Computed values

gaseous Ge(OH)(Me-amd), name: (N,N'-dimethylacetamidinato)(hydroxo)germanium / G0W0@ωB97X-D3(BJ)//ωB97X-D3(BJ) (remark: not checked against measurements) / BE of occupied level 18 (levels counted from the highest, degeneracies grouped): 21.5 eV / BE of occupied level 19 (levels counted from the highest, degeneracies grouped): 23.4 eV / BE of occupied level 20 (levels counted from the highest, degeneracies grouped): 24.2 eV / BE of occupied level 21 (levels counted from the highest, degeneracies grouped): 26.8 eV / BE of occupied level 22 (levels counted from the highest, degeneracies grouped): 29.4 eV / BE of occupied level 23 (levels counted from the highest, degeneracies grouped): 29.7 eV